Calculated properties

amorphous SiO2 with 4.1×10¹⁴ OH/cm², MoO2Cl2 adsorbed on a full inhibitor layer of methanesulfonic acid (bound by MeSO3H + OH* → CH3SO3* + H2O; 3.4 per nm²), 1.45 nm² periodic slab, gas held at 10 Pa; transition-state theory on optB88-vdW//r2SCAN+rVV10 (remark: not checked against measurements; one patch of a glass that a learned potential made; the slab has a lower form; with estimated vibrations); log10 of the equilibrium fractional coverage by the intact molecule, ignoring reactions (400 °C) -8.1
clean Ru(0001) surface, bis(cyclopentadienyl)ruthenium adsorbed on a full inhibitor layer of bis(dimethylamino)dimethylsilane (bound by SiMe2(NMe2)2 → SiC6H17N2* + ½ H2; 1.9 per nm²), less one molecule per cell,, 1.57 nm² periodic slab, gas held at 10 Pa; transition-state theory on rev-vdW-DF2//r2SCAN+rVV10 (remark: not checked against measurements; it binds more strongly between the inhibitors; rates may be too high at low temperature; with estimated vibrations); log10 of the equilibrium fractional coverage by the intact molecule, ignoring reactions (250 °C) -4.5
amorphous HfO2 with 6.7×10¹⁴ OH/cm², H2O adsorbed on a full inhibitor layer of trimethoxy(propyl)silane (bound by Si(nPr)(OMe)3 + H* → SiC5H13O2* + CH4O; 2.5 per nm²), 1.19 nm² periodic slab, gas held at 10 Pa; transition-state theory on r2SCAN+rVV10 (remark: this method missed its lab check on layers' densities and losses; one patch of a glass that a learned potential made); log10 of the equilibrium fractional coverage by the intact molecule, ignoring reactions (250 °C) -5.4
bare W(110), SiH2I2 adsorbed on a full inhibitor layer of butanethiol (bound by BuSH → C4H9* + S* + ½ H2; 2.7 per nm²), less one molecule per cell,, 1.48 nm² cell, gas at 10 Pa; transition-state theory on r2SCAN+rVV10 (remark: not checked against measurements; with estimated vibrations); log10 of the equilibrium fractional coverage by the intact molecule, ignoring reactions (400 °C) 0.0
a-Si3N4 with an areal density of 4.3 per nm² for NH2 and 4.3 per nm² for NH, MoO2Cl2 adsorbed on a full inhibitor layer of butanoic acid (bound by nPrCOOH + NH2* → C4H7O2* + NH3; 4.3 per nm²), less one molecule per cell,, 1.16 nm² periodic slab, gas held at 10 Pa; transition-state theory on optB88-vdW//r2SCAN+rVV10 (remark: not checked against measurements; one patch of a glass that a learned potential made; the slab has a lower form; with estimated vibrations); log10 of the equilibrium fractional coverage by the intact molecule, ignoring reactions (400 °C) -7.0
amorphous Al2O3 with 7.2 OH per nm², (2,4-dimethylpentadienyl)(ethylcyclopentadienyl)ruthenium adsorbed, 1.11 nm² cell, gas at 10 Pa; transition-state theory on optB88-vdW//r2SCAN+rVV10 (remark: not checked against measurements; one patch of a glass that a learned potential made; the slab has a lower form); log10 of the equilibrium fractional coverage by the intact molecule, ignoring reactions (250 °C) -1.5
bare TiN(100) surface, bis(tert-butylimido)bis(dimethylamido)molybdenum adsorbed on a full inhibitor layer of ethanol (bound by EtOH → C2H5O* + ½ H2; 6.7 per nm²), less one molecule per cell,, 1.78 nm² periodic slab, gas held at 10 Pa; transition-state theory on optB88-vdW//r2SCAN+rVV10 (remark: not checked against measurements; with estimated vibrations); log10 of the equilibrium fractional coverage by the intact molecule, ignoring reactions (250 °C) -7.8